a shorted capacitor of wurtzite Al0.67Sc0.33N (0001) between Pt(111) electrodes, 8 cation planes thick, ordered alloy with zigzag chains of the rarer cation, fcc Pt strained to fit the film, abrupt single-domain model, with 1/3 N added for each outermost cation at its top interface, polarized toward the top interface
functional: LDA on r2SCAN+rVV10 geometries
remark: not checked against measurements
normal component of the electric field within the film (negative if directed against the polarisation): 1.9 MV/cm

dissociative electron capture by gaseous NbCl$_5$(NH$_3$) to form the NbCl$_5$⁻ anion and neutral NH$_3$
functional: PBE0-D3(BJ)//ωB97X-D3(BJ)
remark: not checked against measurements
thermochemical threshold at 0 K: -2.09 eV

H$_2$O$_2$(aq) + Y(OH)$_2$(OYF(OH)(H$_2$O))(H$_2$O)(aq) → YF(OH)(OOH)(H$_2$O)(aq) + Y(OH)$_3$(H$_2$O)(aq), 1 molar in pure water, molecules treated as undissociated, explicit solvent omitted
functional: LC-ωPBE-D3(BJ)/SMD//B3LYP-D4
remark: checked against only a few measurements
Gibbs free energy of reaction at 25 °C: 32.1 kJ/mol

zincblende GeSi (F-43m), Ca at the Si position
functional: DD-RSH-CAM
remark: not converged with the cell's size; a charge may not be stable
ε(+1/0) − E$_v$: 0.21 eV
E$_c$ − ε(+1/0): 0.80 eV
ε(0/−1) − E$_v$: 0.44 eV
E$_c$ − ε(0/−1): 0.57 eV

amorphous Al$_2$O$_3$ surface bearing 7.2 OH groups per nm², full inhibitor layer of 1-octanethiol (bound by OctSH + OH* → C8H17S* + H2O), inhibitor coverage 4.5 nm⁻² (molecules), 1.11 nm² cell
functional: r2SCAN+rVV10
remark: one patch of a glass that a learned potential made; the full layer is unfavourable at 200 °C and 100 Pa; the slab has a lower form
vacuum-aligned highest occupied level of the slab: -5.04 eV
vacuum-referenced conduction band minimum (CBM) of the slab: -1.88 eV

gas-phase dissociative ionization e⁻ + YEtCl2 → YEtCl + Cl⁺ + 2 e⁻
functional: PBE0-D3(BJ)//ωB97X-D3(BJ)
remark: not checked against measurements
thermochemical threshold at 0 K: 18.42 eV

hydroxylated (101) face of α-cristobalite SiO$_2$ with 4.9 OH nm⁻² present as single silanols, band of the Si-O stretch of OH bonded to Si (mixed with the bend of OH bonded to Si; motion of the slab's own bonds; 3 modes per cell) at the reacting site before the step Hf-O-H* + ZrCl4 → Hf-O-ZrCl3* + HCl (earlier: HfCl4 binds at O-H and loses Cl as HCl, then H2O replaces the grafted group's Cl with OH, releasing HCl (three times)), in-plane cell area of 1.6 nm²
functional: PBEsol
remark: not checked against measurements; rough, from few k-points
in-plane IR intensity per cell (x + y): 310 km/mol

the reaction MoO2(NH3)Cl2* → MoO2Cl2* + NH3* on Mo/N-terminated β-Mo2N(001)
functional: harmonic transition-state theory on optB88-vdW//rev-vdW-DF2
remark: the same calculation in rev-vdW-DF2 missed its lab check on barriers; the program warned about an electronic state; a lower minimum than the products' lies just after the saddle
log10 of the backward rate constant in site⁻¹ s⁻¹ at 300 °C and unit coverages: 4.8

F adatom on clean NiAl(110), areal density of adsorbates: 1.08 nm⁻²
functional: r2SCAN+rVV10
shortest bond from adsorbate F to surface Al: 1.68 angstrom

single Ni atom on a pristine 2D InSe sheet, one monolayer thick and freestanding, adatom at its adsorption site, supercell with 64 sheet atoms
functional: r2SCAN+rVV10
ε$_{HOMO}$ relative to E$_{vac}$ on the atom's side: -5.54 eV
E$_{LUMO}$ vs. vacuum level on the side with the atom: -4.23 eV

hydrolysis of the Si–Cl bond of SiCl(OH)$_2$-Cl in water, model with 3 extra explicit waters, reacting associatively in pure water
functional: DLPNO-CCSD(T)/CBS//B3LYP-D4 plus ωB97M-V/SMD solvation
remark: this method missed its lab check
largest free energy barrier at 25 °C measured from the reactants or any preceding minimum: 38.4 kJ/mol
decadic logarithm of the Eyring–Polanyi rate per bond in s⁻¹ at 25 °C in neat water: 6.1

Cu adatom on pseudomorphic 2 ML Al/Ru(0001)
functional: r2SCAN+rVV10
remark: this method missed its lab check on metal adatoms; the adatom is metastable, as it's lower once it enters or rearranges the surface; the added element's arrangement is assumed
adatom adsorption energy, E$_{ads}$ = E(slab+atom) − E(slab) − E(atom): -2.737 eV